DFT results

Formula	Symmetry	System	Functional	Remark	Result	expt.
Co₂FeSi	Fm3̄m, No. 225	Ni on the Fe site (NiFe), 1-in-8 replacement	DFT (PBEsol)	-	net spin moment of the cell 37.84 μB; largest spin moment on one atom 2.756 μB	-
CoNiCuAl3	Amm2	-	DFT (r2SCAN)	-	theoretical band gap 0.00 eV	-
ilmenite-type LiNbO3	R-3	(0001) surface, 9.5 Å film	DFT (PBEsol)	-	surface energy 0.28 J/m²	-
WMoN₂(100)	Imm2, No. 44	4.3 Å thick	DFT (PBEsol)	-	surface energy 2.32 J/m²	-
PbGe₃	P4̄m2, No. 115	neutral Ge vacancy (VGe) (next to 4 Ge), supercell of 32 atoms, under germanium-rich conditions	DFT (r2SCAN)	doubtful: it includes the strain energy of another functional's geometry	formation energy 2.46 eV	-
Ti₂ZrSSe₅	P3m1, No. 156	neutral S antisite on the Se site (SSe) (site 4 of 5), relative to the pure elements, supercell of 36 atoms	PET-OMat-S (machine-learned potential)	doubtful: it includes the strain energy of another functional's geometry	formation energy -0.30 eV	-
brucite H₂MgO₂	P3̄m1, No. 164	-	r²SCAN+rVV10	-	lattice constant a 3.134 Å; lattice constant c 4.611 Å	a = 3.148, c = 4.769 Å (brucite)
B19 WIr(001)	-	4.9 Å thick	optB86b-vdW	doubtful: it includes the strain energy of another functional's geometry	surface energy 2.86 J/m²	-